* S4SnV [P2/m]: PBE+D3(BJ) a-axis lattice constant 5.414 angstrom, unit-cell parameter b 3.446 angstrom, unit-cell parameter c 6.267 angstrom, crystallographic density Dx 4.231 g cm⁻³, average nearest-neighbor distance 2.411 angstrom, conventional-cell β 90.69 degrees
* Pd2Si [P63/mmc], at p = 3 GPa: DFT (PBE) a-axis lattice constant 4.179 angstrom, unit-cell parameter c 5.625 angstrom, crystallographic density Dx 9.406 g cm⁻³, average nearest-neighbor distance 2.539 angstrom, avg. 1NN shell distance (Pd site) 2.750 angstrom; vs lab value: Pd2Si (Fe2P type, P-62m) at ambient pressure: density 9.589 g/cm³ (X-ray density)
* CrFeAl2Ge2 [P-4m2]: DFT (PBEsol) a-axis lattice constant 3.891 angstrom, unit-cell parameter c 5.747 angstrom, crystallographic density Dx 5.860 g cm⁻³, average nearest-neighbor distance 2.501 angstrom, shortest bond length from Al to its first coordination sphere 2.531 angstrom, maximum first-shell Al–neighbour separation r_max 2.754 angstrom
* Cd2Na [P63/mmc], at p = 6 GPa: DFT (PBE) a-axis lattice constant 4.905 angstrom, unit-cell parameter c 5.893 angstrom, crystallographic density Dx 6.703 g cm⁻³, average nearest-neighbor distance 2.870 angstrom, average distance from the Na site to its 11 nearest neighbors 3.049 angstrom
* Ge2HfSi2Ti [F222], uniaxial [100] strain of -1%: DFT (PBEsol) a-axis lattice constant 4.934 angstrom, unit-cell parameter b 8.523 angstrom, unit-cell parameter c 8.853 angstrom, crystallographic density Dx 7.633 g cm⁻³, average nearest-neighbor distance 2.621 angstrom, shortest bond length from Ge to its first coordination sphere 2.611 angstrom
* MoS8V2W [P-6m2], (0001) plane strained biaxially by +0.75%: rev-vdW-DF2 a-axis lattice constant 3.189 angstrom, unit-cell parameter c 24.10 angstrom, crystallographic density Dx 4.994 g cm⁻³, average nearest-neighbor distance 2.387 angstrom, shortest bond length from V to its first coordination sphere 2.358 angstrom, maximum first-shell V–neighbour separation r_max 2.359 angstrom
* HfMo3N6Ti2 [P3m1]: r2SCAN meta-GGA a-axis lattice constant 2.910 angstrom, unit-cell parameter c 16.72 angstrom, crystallographic density Dx 8.753 g cm⁻³, average nearest-neighbor distance 2.164 angstrom, shortest bond length from Ti to its first coordination sphere 2.111 angstrom, maximum first-shell Ti–neighbour separation r_max 2.142 angstrom
* Cd5STe4 [R3m]: DFT (PBEsol) a-axis lattice constant 4.501 angstrom, unit-cell parameter c 55.09 angstrom, crystallographic density Dx 5.693 g cm⁻³, average nearest-neighbor distance 2.723 angstrom